First-principles data

| Crystal | System | Method | Remark | Core-level Co 2p3/2 binding-energy shift (relative to the substrate's own line) [eV] |
|---|---|---|---|---|
| clean (0001) surface of cobalt | surface Co atom (bonded to 9 Co, and to O of the adsorbate; 0.1 Å above the adsorbate-free surface's top heavy atom; one of 2 alike) beside intact adsorbed EtCOOH, θ = 1.19 nm⁻² | PBEsol ΔSCF on r2SCAN+rVV10 geometries | its lab check passed, but had no case like this; about the mean of a spin-split line | -0.25 |